First-principles data

| formula | theory | remark | thermochemical threshold energy at 0 K [eV] |
|---|---|---|---|
| the gas-phase ion-pair formation e⁻ + ZnCl2(C2H4) → ZnCl2⁻ + C2H4⁺ + e⁻ | CCSD(T)//ωB97X-D3(BJ) | not checked against measurements | 9.80 |